Within G0W0@ωB97X-D3(BJ)//ωB97X-D3(BJ), gaseous SbCl2(NHtBu) (name: (tert-butylamido)dichloroantimony) (remark: not checked against measurements) is found to have an electron binding energy of occupied level 2, numbered downward from the highest with degenerate levels taken together of 10.1 eV, an electron binding energy of occupied level 3, numbered downward from the highest with degenerate levels taken together of 11.2 eV, an electron binding energy of occupied level 4, numbered downward from the highest with degenerate levels taken together of 11.5 eV, an electron binding energy of occupied level 5, numbered downward from the highest with degenerate levels taken together of 11.6 eV, an electron binding energy of occupied level 6, numbered downward from the highest with degenerate levels taken together of 12.1 eV and an electron binding energy of occupied level 7, numbered downward from the highest with degenerate levels taken together of 12.4 eV.